Computed values

CuHg2As2O8 [P-1]
functional: HSE06 hybrid DFT
magnetic moment: 0.08 μB per atom